Simulation summary

Task: estimate the TASK result for C_i near the SiO2/4H-SiC(0001) and (000-1) interfaces (structure model 3) (0.6 Å into the amorphous SiO2 from interface 2, the C face, (000-1), of 4H-SiC against SiO2, bonded to 1 C + 1 O at charge +2, bonded to 1 C + 1 H + 2 Si at charge -2) (remark: one site in one model; includes a wider rearrangement of the stack; the defect moves or rebonds away from this site; not converged with the cell's size; the same calculation in HSE06 missed its lab check).
Answer: Fermi level above the 4H-SiC VBM at which charge states +2 and +1 have equal formation energy 0.38 eV and Fermi level above the 4H-SiC VBM at which charge states +1 and 0 have equal formation energy 0.81 eV